DFT (PBEsol) predicts that HgMnSSe (space group P3m1) (remark: not the ground state; doubtful) has a DOS within ~0.2 eV of E_F of 0.076 states/eV per atom and a near-E_F spin polarization of 18.88 %.
TPSS gives GeSiCSn (space group Pmm2) a DOS within ~0.2 eV of E_F of 0.304 states/eV per atom and an average v_F of 7.905 10⁵ m/s.
DFT (LDA) predicts that β-molybdenum digermanide (space group I4/mmm) has a DOS within ~0.2 eV of E_F of 0.258 states/eV per atom and an average v_F of 3.909 10⁵ m/s.
DFT (PBEsol) predicts that Ti₃Se₄ (space group C2/m) has a DOS within ~0.2 eV of E_F of 0.838 states/eV per atom, a near-E_F spin polarization of 7.87 % and a maximum atom-resolved spin moment of 0.138 μ_B.